MS-PBEl run on B2 C1 Y1 (010) [Pbam], 13.6 Å film finished: D(E) averaged from about 0.2 eV below to about 0.2 eV above E_F = 0.231 states/eV per atom
vdW-DF-C09 run on Mg1 Pd2 Sr1 [R3̄m] finished: D(E) averaged from about 0.2 eV below to about 0.2 eV above E_F = 0.395 states/eV per atom, mean Fermi velocity ⟨v_F⟩ = 6.130 10⁵ m/s
r²SCAN+D3(BJ)+SOC run on In4SnTe5 [I4/mmm], (100) surface, 8.8 Å film finished: D(E) averaged from about 0.2 eV below to about 0.2 eV above E_F = 0.413 states/eV per atom
r2SCAN run on In1 Pd2 Zr1, (110)-oriented film, about 7 Å thick, with Al for the outermost In (remark: doubtful) finished: D(E) averaged from about 0.2 eV below to about 0.2 eV above E_F = 0.644 states/eV per atom